r²SCAN run on ZnRhF6 [R-3, No. 148] finished: volume = 12.2 Å³ per atom
DFT-LDA run on Pd5SnSe2 [I4/mmm, No. 139] (remark: doubtful: it includes the strain energy of another functional's geometry) finished: formation energy = -0.42 eV per atom
GGA-PBEsol run on Zr8N7 [C2/m, No. 12], O(N) (site 4 of 4), substitution level 1/14 finished: density of states within about 0.4 eV of the Fermi level = 0.355 states/eV per atom
r²SCAN run on RuCo3Si8 [Fmmm, No. 69], neutral Ru(Si), 24 atoms per supercell, pure elements as reference finished: formation energy = 0.64 eV
r²SCAN run on MgHf2In3 [P4/mmm, No. 123] finished: lattice constant a = 3.126 Å, lattice constant c = 13.26 Å
rev-vdW-DF2 run on TaSnPt2Se8 [Pm, No. 6] finished: density of states within about 0.4 eV of the Fermi level = 0.276 states/eV per atom
r²SCAN run on Ga8PAs7 [P2, No. 3], In(Ga) (site 3 of 4), substitution level 1/16 finished: lattice constant a = 8.011 Å, lattice constant b = 5.667 Å, lattice constant c = 8.960 Å, mean distance from the doped site to its 4 nearest neighbours = 2.584 Å, change in volume per atom = 1.474 %
optB88-vdW run on BaLaF5 [C2/c, No. 15], neutral Cu(i), supercell of 28 atoms finished: net spin moment of the cell = 1 μB, largest spin moment on one atom = 0.451 μB
SOGGA run on Si11C [P-4m2, No. 115], Ge(Si) (site 4 of 6), substitution level 1/44 (remark: doubtful: it includes the strain energy of another functional's geometry) finished: substitution energy = 0.08 eV
GGA-PBEsol run on MgGa2SnAs4 [I-42m] finished: formation energy = -0.27 eV per atom
r2SCAN+SOC run on Mg2Pd2Ga3(001) surface [C2/m, No. 12], d_slab = 12.4 Å finished: work function = 4.16 eV
HSE run on Ta2Si [I4/mcm, No. 140], Pb(Ta), substitution level 1/16 finished: density of states within about 0.4 eV of the Fermi level = 0.419 states/eV per atom